DFT results

Q: What does r2SCAN ΔSCF on r2SCAN+rVV10 geometries give for a C atom (in C3H9NOZr; bonded to 3 H and N) of the adsorbed product of the step (O)2Zr(NEtMe)2* + H2O → (O)2Zr(NEtMe)(OH)* + HNEtMe (earlier: Zr(NEtMe)4 binds at O-H and loses NEtMe as HNEtMe, then the grafted group loses NEtMe as HNEtMe to another O-H) on OH-terminated m-ZrO2(-111) (4.5 bridging OH nm⁻²) (areal coverage of 0.75 per square nanometer) (remark: its lab check passed, but had no case like this; the product may have lower forms)?
A: The C 1s BE (vs. E_vac of the adsorbate-free surface, one-point calibration to experiment) is 290.28 eV.